{"compound": "Nb₂Ti₂CN", "space_group": "No. 6", "method": "MACE-MPA-0 (machine-learned potential)", "energy of formation [eV/atom]": -0.88}
{"compound": "Li₂IrMoO₆", "space_group": "No. 146", "method": "DFT-PBEsol", "energy of formation [eV/atom]": -1.71}
{"compound": "Sb4GaN5", "space_group": "R3m", "method": "revPBE+D3(BJ)", "remark": "doubtful: it includes the strain energy of another functional's geometry", "energy of formation [eV/atom]": 0.61}
{"compound": "InGa₃As₄", "space_group": "No. 156", "method": "DFT-PBEsol", "energy of formation [eV/atom]": -0.25}